| crystal | symmetry | case | method | remark | result |
|---|---|---|---|---|---|
| SiO₂/Si₃N₄ interface model 2 | - | N atom (bonded to 3 Si at 1.68 to 1.82 Å; 2.8 Å from the defect's centre; 6.6 Å into the amorphous Si3N4 from the interface) at an N dangling bond (backed by two Si) (charge -1; 5.1 Å into the amorphous Si3N4 from the interface) in a stack | r2SCAN ΔSCF on HSE06 geometries | atoms' shifts narrowly missed their lab check; one small model of the interface | N 1s XPS peak shift toward higher binding energy from the average position inside the amorphous Si₃N₄ before the defect is introduced -0.82 eV |
| zincblende AlN with 4.17% Gd cation substitution | - | 0 GPa, Al₄₆Gd₂N₄₈ quasirandom supercell, single configuration | r²SCAN | not checked against measurements | relative energy (wurtzite phase = 0) 54.8 meV per formula unit |
| amorphous In-Ga-Zn-O (In:Ga:Zn = 5:1:6) | - | In atom (bonded to 5 O; 3.82 Å from the defect) at an O vacancy holding one H (charge -1; as H on metal; the missing O was bonded to 2 In and 2 Zn; nearest metals In at 1.6 Å, In at 1.9 Å, In at 2.5 Å, Zn at 2.5 Å and Zn at 2.8 Å) | LAK on r2SCAN geometries | such values missed their lab check, which had only other elements; a learned potential made the glass; it may ionize in a larger cell; metals trap two of the electrons, and in HSE06 such forms are almost never as stable as charge +1; includes a lasting rearrangement of the glass | C_Q(¹¹⁵In) 230 MHz |
| r-TiO₂ (rutile phase) | - | (111) film at 50% of the full misfit strain on MoO₂, space group C2/c | GGA-PBEsol | not checked against measurements | energy of the strained cell relative to the stress-free cell 18.3 meV per formula unit; average in-plane stress (tensile positive) 4.0 GPa; εin-plane imposed through the basal lattice constant (tensile strain positive) 2.75 %; in-plane strain εc imposed through lattice constant c (tensile > 0) -2.82 % |
| *Al(CH₃CH(CH₂)CH₃)3Cl → *Al(CH₃CH(CH₂)CH₃)3 + *Cl over θ-CuAl₂(001) (Al-terminated) | - | - | harmonic transition-state theory on optB88-vdW//rev-vdW-DF2 | the same calculation in rev-vdW-DF2 missed its lab check on barriers; no saddle was found on the path | log10 of the forward rate constant in s⁻¹ at 200 °C 8.3; log10 of the forward rate constant in s⁻¹ at 300 °C 9.4; log10 of the forward rate constant in s⁻¹ at 400 °C 10.2; lg(k_rev/s⁻¹) at 300 °C, site-normalised, unit coverages 9.7 |
| the reaction MoO(OH)I2* → MoOI2* + OH* on Mo(321) | - | - | harmonic transition-state theory on rev-vdW-DF2 | this method missed its lab check on barriers; a bond is so stretched that an adsorbate may be little more than its pieces; the barrier may be far too high, as the path may not begin at the reactant's lowest pose | log10 of the forward rate constant in s⁻¹ at 200 °C 8.5; log10 of the forward rate constant in s⁻¹ at 300 °C 9.3; log10 of the forward rate constant in s⁻¹ at 400 °C 9.8; lg(k_rev/s⁻¹) at 300 °C, site-normalised, unit coverages 3.3 |
| wurtzite-structured GaN(0001) thin film with ruthenium (0001) top and bottom electrodes shorted together | - | 8 cation planes thick, hcp Ru strained to fit the film, abrupt single-domain model, planes counted from the interface that the polarization points away from | r2SCAN+rVV10 | not checked against measurements | mean QTAIM charge of the cations in cation plane 7 1.61 e; mean QTAIM charge of the cations in cation plane 8 1.28 e |
| Co(Me-amd)2 adsorbed on Co(0001) | - | Me-amd: N,N'-dimethylacetamidinate | detailed balance with unit sticking on r2SCAN+rVV10//rev-vdW-DF2 | the same calculation in rev-vdW-DF2 missed its lab check on binding energies; its magnetic state may differ from rev-vdW-DF2's; may be bound too weakly, as this method favours another spin | log10 k_des(200 °C) in s⁻¹ -12.3; log10 k_des(300 °C) in s⁻¹ -5.8; log10 k_des(400 °C) in s⁻¹ -1.3 |
| gas-phase dissociative electron attachment e⁻ + W(tBu)F5 → W(tBu)F4⁻ + F | - | - | ωB97M-V//ωB97X-D3(BJ) | not checked against measurements | thermodynamic threshold energy at 0 K 2.16 eV |
| amorphous Al2O3 with 7.2 OH per nm² | - | reaction O-H* + MoO2Cl2 → O-MoO2Cl* + HCl at a full inhibitor layer of ethanethiol (bound by EtSH + OH* → C2H5S* + H2O; 4.5 per nm²), 1.11 nm² cell, gas at 10 Pa | transition-state theory on HSE06-D3(BJ)//r2SCAN+rVV10 | not checked against measurements; an unconfirmed saddle; one patch of a glass that a learned potential made; the separated products may be too high; the slab has a lower form; with estimated vibrations | log10 of net reaction events per site per second at 250 °C, disregarding competing reactions -4.9; log10 of net reaction events per site per second at 400 °C, disregarding competing reactions -4.2; log10 of net reaction events per site per second at 550 °C, disregarding competing reactions -3.7 |
| a single Rh adatom at an A step (with a square microfacet), with Ru in every second site of its edge, of Rh(111) | - | - | transition-state theory on r2SCAN+rVV10 with PBEsol's prefactor | this method missed its lab check on barriers; the program warned about an electronic state; the slab's magnetism may be an artefact; the added element's arrangement is assumed | step-edge diffusion hop rate per path along the lower side of the step at 25 °C 0.049 s⁻¹; step-edge diffusion hop rate per path along the lower side of the step at 100 °C 31 s⁻¹; step-edge diffusion hop rate per path along the lower side of the step at 250 °C 50000 s⁻¹; step-edge diffusion hop rate per path along the lower side of the step at 400 °C 3e+06 s⁻¹ |
| Al substituting for Si at the Σ5 (210)[001] symmetric tilt grain boundary in fluorite NiSi₂ | - | substitutional at the most open Si site, one solute per 1.30 nm² | r²SCAN | not checked against measurements | solute binding energy relative to a substitutional site in bulk NiSi₂, negative if bound 0.69 eV |
| Si₃N₄ | - | N PKA, β-Si₃N₄ lattice, site off the triad axes, 3-fold coordinated by Si, cell size 182 atoms, temperature 0 K, [-0.28 -0.4 0.68 1] knock-on aimed 27° off a bonded neighbour, N atom at a lateral offset of 0.5 Å and a forward distance of 2.8 Å, one event with 27.1 eV transferred to the struck atom | PBEsol on r2SCAN geometries | not checked against measurements | total formation energy of the relaxed residual defects 9.18 eV |
| GaN | - | interstitial chlorine, most stable configuration on the diffusion path | GGA-PBEsol | a rival form or path lies close; not checked against measurements | relaxation volume (charge state -1, electron reservoir at the VBM) 21.0 Å³; charge-state -1 relaxation volume, Fermi level pinned to the conduction band edge 15.4 Å³ |
| YF3(010) | - | reaction Y(hfac)* + F* + Hhfac(g) → Y(hfac)2* + HF(g) at a top Y atom (originally bonded to 8 F), 1.66 nm² cell | r2SCAN+rVV10 | not checked against measurements; a state may be metastable | ligand uptake energy (negative = exothermic) -0.22 eV |
| low-density a-InGaZnO₄ model with ρ = 5.53 g·cm⁻³ | - | O atom (bonded to 1 In, 1 Ga and 1 Zn; 2.89 Å from the defect) at interstitial H (charge -1; as H on metal; nearest metals Zn at 1.7 Å, In at 1.9 Å, Ga at 3.1 Å, Ga at 3.4 Å and Zn at 3.4 Å) | HSE06 on r2SCAN geometries | such values missed their lab check; a learned potential made the glass; usually not the lowest form at this charge | ¹⁷O quadrupolar coupling constant C_Q 5.35 MHz |
| gaseous IrCl(PF3)⁻ | - | doublet, anion of: chloro(trifluorophosphine)iridium | ωB97X-D3(BJ) | - | q_Hirshfeld(Ir) -0.27 e; q_Hirshfeld(Cl) -0.43 e; Hirshfeld charge on the PF3 ligand -0.30 e; Hirshfeld spin density on Ir 1.02; Hirshfeld spin density on Cl 0.01; Hirshfeld spin population on the trifluorophosphine ligand -0.03 |
| amorphous In-Ga-Zn-O (In:Ga:Zn = 1:1:2) | - | O atom (bonded to 1 Ga and 2 Zn; 2.59 Å from the defect) at interstitial H (charge -1; as H on metal; nearest metals Ga at 1.6 Å, Ga at 2.4 Å, In at 2.4 Å, Zn at 2.5 Å and Zn at 3.2 Å) | r²SCAN | not checked against measurements; a learned potential made the glass; usually not the lowest form at this charge; without the cell's charged background, about 0.2 eV higher per unit of positive charge; with the core hole its sign may differ | ΔEB(O 1s, initial state) with respect to the pristine-film O average -0.25 eV; initial-state O 1s core-level shift (CLS) from the same atom's binding energy in the pristine structure -0.22 eV |
| 2V_Se (adjacent, on opposite sides of the layer) in free-standing monolayer 1T-PtSe₂ | - | - | HSE06 | such values missed their lab check | (+1/0) charge transition level above the VBM 0.46 eV; (+1/0) charge transition level below the CBM 1.52 eV; ε(+1/0) vs. vacuum -5.68 eV; (0/-1) charge transition level above the VBM 1.35 eV; (0/-1) charge transition level below the CBM 0.63 eV; ε(0/-1) vs. vacuum -4.78 eV |
| Ir(C₂H₄)₂(a) → Ir(C₂H₄)(a) + C₂H₄(a) on the iridium (111) surface | - | - | RPBE//rev-vdW-DF2 | this method puts whole depositions too far uphill | energy change of the surface reaction, each species adsorbed on its own -0.31 eV |
| AlN | - | carbon on the aluminum site, charge -2, spin 1/2, about Cs symmetry, nucleus: N with 4 Al at 1.83 to 1.89 Å, 2.75 Å from the atom with the most spin | DD-PBE0 on HSE06 geometries | this charge is never the stable one | ¹⁴N isotropic hyperfine coupling constant 7.42 MHz; ¹⁴N anisotropic hyperfine constant b (A∥ = a + 2b) 1.16 MHz; ¹⁴N quadrupole coupling constant e²qQ/h -0.52 MHz; net unpaired spin inside the atomic Voronoi polyhedron 0.022 electrons |
| WSi₂ | - | (310) facet, C11b structure, unreconstructed, vicinal to (110) | GGA-PBEsol | not checked against measurements | workfunction 4.72 eV |
| amorphous SiO₂ with a surface OH density of 4.1 nm⁻² | - | N atom (in a molecule with no bond to the surface; bonded to 2 C and Mo; one of 4 alike) of intact adsorbed Mo(NMe2)4, 0.69 nm⁻² coverage | PBEsol ΔSCF on r2SCAN+rVV10 geometries | not checked against measurements; one small patch, and a learned potential made the glass; the surface is metastable, as it has a lower form; at best metastable, as a reacted form is lower | core-level N 1s binding-energy shift (relative to N bonded to 2 C and Mo in gaseous Mo(NMe2)4) 0.55 eV |
| Ni-doped Cu(100) (one substitutional dopant, site 5.4 Å below the surface) | - | - | BEEF-vdW on rescaled rev-vdW-DF2 geometries | the same calculation in rev-vdW-DF2 missed its lab check on pure metals | substitution energy E_sub (Ni from FM bulk Ni, Cu to bulk Cu) -0.02 eV |
| aqueous [Fe(C6H6O7)(H2O)4]⁺ | - | octahedral, sextet, ligand bound by 1 alcohol O and 1 carboxyl O, protonated at carboxyl O ×2; ligand, in any protonation state: citrate | ωB97M-V/SMD//B3LYP-D4 with no outer waters | - | q_IAO(Fe) 1.88 e; intrinsic atomic orbital charge on the citrate ligand -1.24 e; mean net charge per inner-sphere water molecule in the intrinsic atomic orbital basis 0.09 e; max q_IAO(H) 0.446 e; spin population on Fe 4.28 |
| 4H-SiC | - | carbon self-interstitial adjacent to aluminum on the silicon site, 4H polytype, charge 0, Cs symmetry, local vibrational mode: the 2nd highest of 2, in a phonon gap | r²SCAN | - | modal kinetic energy fraction (one C at 1.29 Å from the defect C) 0.22; fraction of the mode's kinetic energy localized on the defect's C atom 0.21; kinetic energy distribution (KED) fraction for one silicon atom in the vicinity of the defect 0.14; kinetic energy distribution (KED) fraction for one silicon atom 1.79 Å from the defect's carbon 0.14; kinetic energy distribution (KED) fraction for one silicon atom 1.98 Å from the defect's carbon 0.04; tilt of the defect C atom's oscillation direction away from the c-axis 44 deg |
| orthorhombic SrPtSn | Pnma | crystal structure from r2SCAN, cell edges b, a, c in order of increasing length | r2SCAN + Boltzmann transport with a constant mean free path | not checked against measurements | three-axis average of the transverse orbital MR at a field-mean free path product of 100 T nm 2.1 %; three-axis average of the transverse orbital MR at a field-mean free path product of 1000 T nm 51 %; orbital magnetoresistance with field parallel to current (average of three axes, B times mean free path = 100 T nm) 0.96 %; orbital magnetoresistance with field parallel to current (average of three axes, B times mean free path = 1000 T nm) 19 % |
| OH-terminated amorphous HfO₂ (6.7 OH nm⁻²) | - | reaction Hf(NEtMe)4 → HfC12H32N4(H)* (in which the surface's O-H bond parts, with what it took from the surface in brackets; Hf(NEtMe)4 = tetrakis(ethylmethylamido)hafnium) at a full inhibitor layer of (dimethylamino)trimethylsilane (bound by SiMe3(NMe2) + H* → SiC3H9* + C2H7N; 2.5 per nm²), less one molecule per cell,, slab cell with a surface area of 1.19 nm² | r2SCAN+rVV10 | one patch of a glass that a learned potential made | reacting N–H bond distance at the saddle point 1.29 Å; reacting O–H bond distance at the saddle point 1.22 Å; reacting Hf–O bond distance at the saddle point 4.63 Å |
| β-Ga2O3 | C2/m | Mg on Ga's site next to interstitial H, charge +1, spin 1/2, on the Ga site with 6 O at a mean 2.00 Å, about C1 symmetry, nucleus: O with 2 Ga at 1.82 Å and 1 Mg at 1.97 Å, 2.83 Å from the atom with the most spin | PBEsol on HSE06 geometries | - | isotropic ¹⁷O hyperfine constant A_iso -5.39 MHz; electron–nuclear dipolar coupling constant T for ¹⁷O (A∥ = A_iso + 2T) -13.4 MHz; oxygen-17 quadrupole coupling constant (QCC) 4.45 MHz; net unpaired spin inside the atomic Voronoi polyhedron 0.086 electrons |
| the Σ7 (111) twist grain boundary in rock-salt MgO | - | - | GGA-PBEsol | from thin grains and few k-points, so it can be tenths of an eV off; the two grains' band edges are offset, which narrows the gap | highest occupied level vs. bulk VBM 0.03 eV; lowest empty level referenced to the bulk CBM -0.02 eV |
| amorphous In-Ga-Zn-O (In:Ga:Zn = 5:1:3) | - | O atom (bonded to 2 In and 2 Zn; 2.83 Å from the defect) at an O vacancy holding two H (charge +2; as one H on metal and a hydroxyl; the missing O was bonded to 3 In and 1 Ga; nearest metals Ga at 1.8 Å, In at 2.3 Å, In at 2.3 Å, In at 2.3 Å and In at 3.5 Å) | r²SCAN | such values missed their lab check; a learned potential made the glass | ¹⁷O quadrupolar coupling constant C_Q 2.64 MHz; electric-field-gradient (EFG) asymmetry η 0.89 |
| 2H-WSe₂ | P6₃/mmc | interstitial silicon | r2SCAN+rVV10 | the spin is unsure; a lower state may be missing | number of unpaired electrons (q = +2) 0.0; number of unpaired electrons (q = 0) 0.0; number of unpaired electrons (q = -1) 1; number of unpaired electrons (q = -2) 0.0; local magnetic moment on the Si atom in charge state -1, within its PAW sphere 0.00 μB |